Computed values

r2SCAN+rVV10 gives triclinic C₁₀H₁₂N₂O₃S (space group P1̄, triclinic) an electrons per atom (filled shells, N 2p) of 2.7, a band centre from the valence band top (filled shells, N 2p) of -6.94 eV, an electrons per atom (filled shells, S 3p) of 4.4 and a band centre from the valence band top (filled shells, S 3p) of -1.15 eV.